Calculations on GeHfO4 in P-6m2 with r²SCAN yield an enthalpy of formation of -2.57 eV atom⁻¹.

With SevenNet-0 (machine-learned potential), we obtain for Co8WTaTi2 in R3m an enthalpy of formation of -0.26 eV atom⁻¹.